- Mo3HfC4 (Cmmm): hybrid DFT (HSE06) theoretical band gap 0.00 eV
- Ag2Au2Ca (I4/mmm): DFT (PBEsol) (remark: without LO-TO splitting) ω_max(Γ) 163 cm⁻¹
- ZnAu4Al3 (P4/mmm): DFT (PBEsol) density of states N(E) averaged over approximately EF ± 0.2 eV 0.254 states/eV per atom, C11 135.0 GPa, C12 119.5 GPa, C13 135.2 GPa, C33 163.7 GPa, C44 37.99 GPa
- AlWTi (Fmm2): MACE-MPA-0 (machine-learned potential) modulus of rigidity (Hill average) 60.67 GPa, VRH-averaged elastic modulus E 161.5 GPa, Poisson's ratio (Hill) 0.331, longitudinal wave velocity of the polycrystalline aggregate 5.178 km s⁻¹, isotropic aggregate VS 2.600 km s⁻¹, Debye temperature (elastic) 344.9 K